{"formula": "Ba2FeTaO6", "sg": "P4/mmm", "xc": "DFT-PBE", "remark": "not the ground state", "volume [Å³ per atom]": 13.8}
{"formula": "ordered Mn3In0.5Ga0.5C", "sg": "P4/mmm", "xc": "MACE-MPA-0 (machine-learned potential)", "bulk modulus [GPa]": 155}